Calculated properties

| Crystal | Theory | Remark | Sn coordination number distribution, CN = 4 [%] | Sn coordination number distribution, CN = 5 [%] | Sn coordination number distribution, CN = 6 [%] | Sn coordination number distribution, CN = 7 [%] |
|---|---|---|---|---|---|---|
| amorphous SnO2 | r2SCAN | a learned potential made the glass; not checked against measurements | 0 | 24 | 71 | 4 |